DFT results

Crystal, Space group, System, Theory, Remark, Result, measured
AlB6N7, C2, "neutral hydrogen at an interstitial site, 56-atom cell, chemical potentials of the pure elements", HSE06, -, formation energy 4.38 eV, -
Cr2Ti2C3, R-3m, "(10-11) face, 10.1 Å slab", PBEsol, -, magnetic moment per atom 0.09 μB per atom, -
CuCo2Ru, P4/mmm, "iron incorporated on the copper sublattice, site fraction 1/8", r²SCAN, -, density of states N(E) averaged over approximately EF ± 0.4 eV 0.666 states/eV per atom; DOS spin polarization near EF -27.08 %; net magnetic moment of the simulation cell (spin only) 46.57 μ_B; largest single-site spin moment (m_max) 2.802 μ_B, -
V2Ti2CN3, R-3m, -, PBEsol, -, single-crystal elastic constant C33 535.0 GPa; single-crystal elastic constant C44 225.3 GPa; Poisson's ratio νH in the Hill approximation 0.242; longitudinal sound velocity vl (polycrystalline) 9.921 km/s; shear sound speed (polycrystalline) 5.789 km/s; Debye temperature from elastic wave velocities 919.3 K, -
In2TeS4, I4/m, -, SCAN, -, orientationally averaged effective hole mass (harmonic average) 2.225 m_e, -
Cu2WTi3, P4/mmm, "palladium incorporated on the copper sublattice, 12.5% Pd-doped", r2SCAN+SOC, -, density of states N(E) averaged over approximately EF ± 0.4 eV 1.058 states/eV per atom, -
Al7Cu, Cm, -, r²SCAN, -, lattice parameter along the a axis 5.554 Å; lattice parameter b 18.26 Å; unit cell dimension c 2.804 Å, -
MgGeP2O8, C2/m, "neutral magnesium on the germanium site, supercell size: 48 atoms", HSE06, -, calculated widest band gap in the vicinity of the Fermi level 4.260 eV; calculated energy separation between the highest filled and lowest empty states 1.112 eV; net magnetic moment of the simulation cell (spin only) 2 μ_B; largest single-site spin moment (m_max) 0.450 μ_B, -
VTi2ScO6, R3, "neutral titanium on the scandium site, supercell size: 40 atoms", r²SCAN, doubtful, average outward displacement of the defect's nearest neighbors -0.048 Å; displacement d_max of the most displaced host atom 0.085 Å, -
AuAg5, P4/mmm, "(101) surface, 11.2 Å film", PET-MAD-S 1.6 (machine-learned potential), -, specific surface energy 1.07 J m⁻², -
PdPbBa2O4, I4/mmm, -, TASK, -, reflectivity at 589 nm 33.71 %; index of refraction at 589 nm 3.519; extinction coefficient k at 589 nm 0.901; index of refraction at 193 nm 1.767; extinction coefficient k at 193 nm 0.693, -
Al3Pt4ScLa2, C222, "tin incorporated on the aluminum sublattice (4-fold site), site fraction 1/9", HSE06, -, density of states N(E) averaged over approximately EF ± 0.4 eV 0.534 states/eV per atom, -
delafossite AgInO2, R-3m, -, HSE06, -, calculated band gap Eg 1.62 eV, "band gap 1.92 eV (α, delafossite)"
SnLa2O, -, "slab model of the (001) surface, about 9 Å thick, orientation given in the ordered crystal's axes, with lutetium in place of the outermost lanthanum", MGGAC, doubtful, electron work function 4.19 eV, -
Rb2TiF5, Immm, "(010) surface, 12.6 Å film", LDA, -, density of states N(E) averaged over approximately EF ± 0.2 eV 0.527 states/eV per atom; DOS spin polarization near EF 96.76 %; largest single-site spin moment (m_max) 1.000 μ_B, -
HfS, I41md, "(110) face, 17.9 Å slab", HISS, -, ionisation energy 2.92 eV, -
Mg2RhAl3, P63/mmc, -, LDA, -, density of states N(E) averaged over approximately EF ± 0.4 eV 0.400 states/eV per atom, -
In9Rh2, P21/c, -, PBEsol, -, density of states N(E) averaged over approximately EF ± 0.4 eV 0.344 states/eV per atom, -
Zr2Hf3CN4, I4mm, "silicon incorporated on the carbon sublattice, site fraction 1/5", r²SCAN, -, density of states N(E) averaged over approximately EF ± 0.4 eV 0.272 states/eV per atom, -
AgY4Cd2Mg, I4mm, -, PET-MAD-S 1.6 (machine-learned potential), -, shear sound speed (polycrystalline) 2.202 km/s; Debye temperature from elastic wave velocities 247.4 K, -
SnPd5P, P4/mmm, -, HSE06, -, density of states N(E) averaged over approximately EF ± 0.4 eV 0.326 states/eV per atom, -
SnCdRb2, Cmcm, -, r²SCAN, -, lattice parameter along the a axis 11.44 Å; lattice parameter b 8.749 Å; unit cell dimension c 6.714 Å, -
Ni5Mg3O8, R-3m, "copper incorporated on the nickel sublattice (site 1 of 3), site fraction 1/10", HSE06, not the ground state; doubtful, calculated widest band gap in the vicinity of the Fermi level 2.192 eV; calculated energy separation between the highest filled and lowest empty states 0.000 eV; net magnetic moment of the simulation cell (spin only) 17 μ_B; largest single-site spin moment (m_max) 1.732 μ_B, -
Rh4Mn4Zr3HfGe4, P-43m, -, PBEsol, -, shear sound speed (polycrystalline) 2.886 km/s; Debye temperature from elastic wave velocities 396.5 K, -